| crystal | space group | functional | B0 [GPa] |
|---|---|---|---|
| CsKMo3O10 | Pnma, no. 62 | r²SCAN+U+rVV10 | 34 |
| AuReN2 | P-6m2, no. 187 | DFT (r2SCAN) | 274 |
| MoGa6Al7Sb6As7O | P1 | r²SCAN+rVV10 | 59 |
| SrB2O4 | P21/c | r²SCAN+rVV10 | 122 |